DFT results

According to DFT (r2SCAN), an In atom (neighbours O at 2.12, 2.17, 2.19, 2.31 and 2.63 Å; H at 1.78 Å; nearest metal Zn at 3.08 Å; 1.78 Å from the defect) at an O vacancy holding one H (charge +1; as H on metal; the missing O was bonded to 1 In, 1 Ga and 1 Zn; nearest metals In at 1.9 Å, Ga at 2.3 Å, Zn at 2.4 Å, In at 2.8 Å and In at 3.4 Å) in amorphous InGaZnO4 (a-InGaZnO4) (remark: not checked against measurements; a learned potential made the glass; without the cell's charged background, about 0.2 eV higher per unit of positive charge; with the core hole its sign may differ) has an initial-state In 1s core-level binding energy shift relative to the In average in the defect-free film of 0.13 eV and an In 1s BE shift (initial state only, same atom, defective minus pristine) of -0.26 eV.